{"formula": "Na2YAgBr6", "sg": "R3", "xc": "PBEsol", "remark": "doubtful", "hole effective mass (harmonic mean over directions) [m0]": 3.648}
{"formula": "NbCu5", "sg": "F-43m", "xc": "SCAN+rVV10", "formation enthalpy [eV/atom]": 0.1}
{"formula": "CsSbCl6", "sg": "R-3", "case": "+2.4% biaxial strain in the (0001) plane", "xc": "r²SCAN+D3(BJ)-ATM", "lowest ω_opt(Γ) (< 0 if imaginary) [cm⁻¹]": 38.23, "average electronic part of the relative permittivity": 2.881, "polarization-averaged long-wavelength refractive index": 1.697, "double refraction (n_e − n_o)": 0.033}
{"formula": "Mn3HgTe4", "sg": "P1", "case": "+3% strain along the [010] axis, no transverse cell relaxation", "xc": "PBEsol+DMFT", "largest long-lived d-shell local moment in the paramagnetic state [μB]": 4.824, "max. d-shell μ_inst [μB]": 4.842}
{"formula": "Hf2TiSiC4", "sg": "P3m1", "xc": "PBEsol", "remark": "without LO-TO splitting", "highest Γ-point phonon frequency [cm⁻¹]": 760}
{"formula": "Zr2O", "sg": "P-3m1", "xc": "r²SCAN", "density of states within about 0.4 eV of the Fermi energy [states/eV per atom]": 0.318, "highest Gamma-point phonon wavenumber of the calculated cell [cm⁻¹]": 406.7}
{"formula": "MnFeInGa", "sg": "Pmmm", "case": "ε_biax = -3% in the (010) plane, all other strains zero", "xc": "r²SCAN", "magnetic moment per atom [μB/atom]": 1.5}
{"formula": "Mo2Cu3Ag3", "sg": "Amm2", "xc": "PBEsol", "density of states within about 0.2 eV of the Fermi energy [states/eV per atom]": 0.868, "G_H [GPa]": 46.24, "VRH Young's modulus [GPa]": 127.0, "Poisson's ratio (Voigt–Reuss–Hill average)": 0.373, "aggregate compressional wave velocity V_P [km s⁻¹]": 4.768, "polycrystalline transverse sound velocity [km s⁻¹]": 2.145}
{"formula": "AlGa3O4", "sg": "P1", "xc": "r²SCAN", "remark": "doubtful", "hole effective mass (harmonic mean over directions) [m0]": 0.766}
{"formula": "In3Ga3SSe5", "sg": "Cm", "xc": "r²SCAN+D3(BJ)", "lattice parameter along the a axis [Å]": 16.79, "lattice constant b [Å]": 3.845, "lattice constant c [Å]": 12.05, "crystal density [g cm⁻³]": 5.086, "average nearest-neighbor distance ⟨d_NN⟩ [Å]": 2.487, "β (conventional cell) [°]": 124.6}
{"formula": "ZnHg4STe4", "sg": "Imm2", "xc": "PET-MAD-S 1.6 (machine-learned potential)", "bulk modulus B [GPa]": 44}
{"formula": "ferrous pyrophosphate (Fe2P2O7)", "sg": "C2/m", "xc": "HSE06", "magnetic moment per atom [μB/atom]": 0.7}